* HfMoO7Te (P3m1), compare: mixture: PBEsol volume in PBEsol 15.11 Å³ per atom, formation energy in PBEsol -2.103 eV per atom
* Al2BeC2 (Pnma), compare: mixture: PBEsol volume in PBEsol 10.01 Å³ per atom, formation energy in PBEsol -0.112 eV per atom
* SrCd2Si2 (I4/mmm), compare: mixture: PBEsol volume in PBEsol 21.81 Å³ per atom, formation energy in PBEsol -0.255 eV per atom
* SnAuTb (P63mc), compare: structure: PBEsol (remark: 4f levels left out) volume in PBEsol 22.86 Å³ per atom, formation energy in PBEsol -0.886 eV per atom
* RhK4O4 (I4/m), compare: mixture: PBEsol volume in PBEsol 17.99 Å³ per atom, formation energy in PBEsol -1.195 eV per atom, largest moment on an atom in PBEsol 1.23 μB
* MnTa4B5 (Cmcm), compare: mixture: PBEsol volume in PBEsol 10.57 Å³ per atom, formation energy in PBEsol -0.766 eV per atom, largest moment on an atom in PBEsol 1.83 μB
* BeB2C2 (Pmmn), compare: mixture: PBEsol volume in PBEsol 7.70 Å³ per atom, formation energy in PBEsol -0.096 eV per atom
* IrLaAs (I41md), compare: mixture: PBEsol volume in PBEsol 21.55 Å³ per atom, formation energy in PBEsol -1.006 eV per atom
* Au2RbCs (C2/c), compare: mixture: PBEsol volume in PBEsol 36.36 Å³ per atom, formation energy in PBEsol -0.171 eV per atom
* Fe3As2P4 (Pnnm), compare: mixture: PBEsol volume in PBEsol 13.07 Å³ per atom, formation energy in PBEsol -0.545 eV per atom
* Hf3MnN3 (P4/mmm), compare: mixture: PBEsol volume in PBEsol 11.54 Å³ per atom, formation energy in PBEsol -1.608 eV per atom, largest moment on an atom in PBEsol 0.60 μB
* ZrCuSiP (P4/nmm), compare: mixture: PBEsol volume in PBEsol 14.81 Å³ per atom, formation energy in PBEsol -0.820 eV per atom
* indium(III) hydroxide (R3c), compare: structure: PBEsol volume in PBEsol 9.15 Å³ per atom, formation energy in PBEsol -1.274 eV per atom; vs experiment: In(OH)3 (Im-3): formation enthalpy = -895 kJ/mol (298 K)
* Sm3Pd3Bi4 (I-43d), compare: mixture: PBEsol (remark: 4f levels left out) volume in PBEsol 24.42 Å³ per atom, formation energy in PBEsol -0.822 eV per atom